According to RPBE, Al solute at the Σ5(310)[001] STGB in fcc Rh (one solute per 0.91 nm² of boundary area) (remark: the same calculation in r2SCAN missed its lab check) has a solute binding energy at the most stable site relative to a substitutional site in bulk Rh, negative if bound of -0.16 eV.